Task: estimate the r2SCAN+SOC result for Cu2Zr3 in #139 (at a pressure of 4 GPa).
Answer: V/N 17.9 Å³ per atom